Computed values

| crystal | space group | method | result |
|---|---|---|---|
| D023-ZrGa3 | - | PBEsol | electrical resistivity of a square nanowire 8 nm wide at room temperature 26.8 μΩ·cm |
| Cd1 Ni3 S2 Sn1 | R-3m, No. 166 | PBEsol | electrical resistivity of a square nanowire 8 nm wide at room temperature 61.2 μΩ·cm |
| Al2 Ga1 Ir4 Mg1 | P4/mmm, No. 123 | PBEsol | electrical resistivity of a square nanowire 8 nm wide at room temperature 14.4 μΩ·cm |
| PaS | Fm-3m | PBEsol | electrical resistivity of a square nanowire 8 nm wide at room temperature 17.0 μΩ·cm |
| Cu6 Sb1 | P4/mmm, No. 123 | PBEsol | electrical resistivity of a square nanowire 8 nm wide at room temperature 15.5 μΩ·cm |
| C15 CaPd2 | Fd-3m, No. 227 | PBEsol | electrical resistivity of a square nanowire 8 nm wide at room temperature 35.6 μΩ·cm |
| NaPd2In | I4/mmm | PBEsol | electrical resistivity of a square nanowire 8 nm wide at room temperature 11.0 μΩ·cm |
| In4 Lu1 Mg1 Ni1 | P4/mmm, No. 123 | PBEsol | electrical resistivity of a square nanowire 8 nm wide at room temperature 22.8 μΩ·cm |
| PaBeC | Cmcm | PBEsol | electrical resistivity of a square nanowire 8 nm wide at room temperature 31.7 μΩ·cm |
| Ag1 Cd1 P1 Pd4 | P4/mmm, No. 123 | PBEsol | electrical resistivity of a square nanowire 8 nm wide at room temperature 27.5 μΩ·cm |
| B4 Ta1 Ti2 | Pmm2, No. 25 | PBEsol | electrical resistivity of a square nanowire 8 nm wide at room temperature 25.8 μΩ·cm |
| Cu2 Li3 P2 | R-3m, No. 166 | PBEsol | electrical resistivity of a square nanowire 8 nm wide at room temperature 37.1 μΩ·cm |
| Ga1 Ni2 Si3 | P-4m2, No. 115 | PBEsol | electrical resistivity of a square nanowire 8 nm wide at room temperature 19.8 μΩ·cm |
| Y2RuIn | P4/mmm | PBEsol | electrical resistivity of a square nanowire 8 nm wide at room temperature 23.3 μΩ·cm |
| ordered Mg0.5Zn0.5Pd | P4/mmm, No. 123 | PBEsol | electrical resistivity of a square nanowire 8 nm wide at room temperature 11.7 μΩ·cm |
| Al3 Cu1 Mg3 Si2 | P-62m, No. 189 | PBEsol | electrical resistivity of a square nanowire 8 nm wide at room temperature 28.5 μΩ·cm |
| B4 Nb1 Y1 | P6/mmm, No. 191 | PBEsol | electrical resistivity of a square nanowire 8 nm wide at room temperature 21.1 μΩ·cm |
| Be1 Ca1 Si1 | P4/nmm, No. 129 | PBEsol | electrical resistivity of a square nanowire 8 nm wide at room temperature 84.5 μΩ·cm |
| Li2IrF | R-3m | PBEsol | electrical resistivity of a square nanowire 8 nm wide at room temperature 15.0 μΩ·cm |
| As2 Ba1 Pd2 | P4/mmm, No. 123 | PBEsol | electrical resistivity of a square nanowire 8 nm wide at room temperature 48.8 μΩ·cm |
| Zr3B2N2 | R-3m | PBEsol | electrical resistivity of a square nanowire 8 nm wide at room temperature 26.0 μΩ·cm |
| sudburyite (PdSb) | P63/mmc | PBEsol | electrical resistivity of a square nanowire 8 nm wide at room temperature 27.5 μΩ·cm |
| C1 O1 Sc2 | P4/mmm, No. 123 | PBEsol | electrical resistivity of a square nanowire 8 nm wide at room temperature 35.3 μΩ·cm |
| C1 Hf2 P1 | P6_3/mmc, No. 194 | PBEsol | electrical resistivity of a square nanowire 8 nm wide at room temperature 30.4 μΩ·cm |
| Ac1 Al1 Ge2 | P-3m1, No. 164 | PBEsol | electrical resistivity of a square nanowire 8 nm wide at room temperature 55.8 μΩ·cm |
| Cu1 Ni1 Sn2 | P6_3/mmc, No. 194 | PBEsol | electrical resistivity of a square nanowire 8 nm wide at room temperature 18.6 μΩ·cm |
| dicalcium nitride | R-3m, No. 166 | PBEsol | electrical resistivity of a square nanowire 8 nm wide at room temperature 27.3 μΩ·cm |
| LaLuCd2In2 | P3m1 | PBEsol | electrical resistivity of a square nanowire 8 nm wide at room temperature 56.0 μΩ·cm |
| LaNiC2 | Cc | PBEsol | electrical resistivity of a square nanowire 8 nm wide at room temperature 110.4 μΩ·cm |
| Pt1 Y1 | Cmcm, No. 63 | PBEsol | electrical resistivity of a square nanowire 8 nm wide at room temperature 18.9 μΩ·cm |
| Lu1 S2 Sr1 | R-3m, No. 166 | PBEsol | electrical resistivity of a square nanowire 8 nm wide at room temperature 36.6 μΩ·cm |
| Li2MgZn | F-43m | PBEsol | electrical resistivity of a square nanowire 8 nm wide at room temperature 20.0 μΩ·cm; electron–phonon resistivity ρe-ph at room temperature times mass density 22.9 μΩ cm g/cm³ |